Calculated properties

crystal  space group  case  theory  remark  result
indium vanadate-V  -  point defect P_O (2-fold site), 6.25% P  HISS  doubtful  calculated largest gap near E_F 2.372 eV
PtPdSi4  R-3m  (11-20) surface, 4.1 Å film  LDA  -  WF 4.63 eV
AsLaPt  -  slab cut parallel to the (110) plane, about 7 Å thick (on the ordered crystal's own axes)  HSE06  -  calculated lowest direct bandgap 0.495 eV
NiRh₂Ta  P4/mmm  -  WC  -  density of states within about 0.4 eV of the Fermi energy 0.674 states/eV per atom
θ-Al2O3  C2/m  Nb substituting for Al (6-fold site), 1 in 12  GAM  doubtful: it includes the strain energy of another functional's geometry  substitution energy 3.28 eV
O₇Sc₂V₂  C2/m  point defect Ti_Sc, 1 in 6  r2SCAN  -  unit cell dimension a 6.220 angstrom; b lattice parameter 8.852 angstrom; c-axis lattice parameter 5.093 angstrom; ⟨d⟩ from the doped site to its 6 NNs 2.008 angstrom; ΔV/V (per-atom volumes) -1.163 %
InPSZn  R3m  -  PBEsol  -  mean atomic volume 22.5 Å^3/atom
Cl₆LiRbSn  P312  -  HSE06  -  ΔE_f -1.49 eV atom⁻¹
MnNi₃Se₃Te  R3m  -  r2SCAN  -  ΔE_f -0.30 eV atom⁻¹
GeLaRu  P4/nmm  (100) slab, 17.2 Å film  HSE06  -  calculated band gap 0.00 eV
dinickel germanide  P-62m  point defect Zn_Ge (site 1 of 2), 1 in 9  LDA  -  density of states within about 0.4 eV of the Fermi energy 0.684 states/eV per atom
cesium lead triiodide  Cmcm  neutral point defect V_Pb, 30-atom cell, from the pure elements  MACE-MPA-0+D3(BJ) (machine-learned potential)  -  E_form 2.88 eV
PdRb₂Se₂  Immm  point defect Cs_Rb, 1 in 16  r2SCAN  -  substitution energy 0.02 eV
CuC4N2H4Cl2  C2/m  sheet, 2 layers  r2SCAN+D3(BJ)-ATM  -  E_vac − E_CBM 4.69 eV
rock-salt titanium mononitride  -  point defect Cr_Ti, 1 in 16  r2SCAN  -  substitution energy 2.50 eV
CaPdBN  P4/nmm  (100) surface, 13.1 Å film  r2SCAN  -  surface energy 1.34 J/m2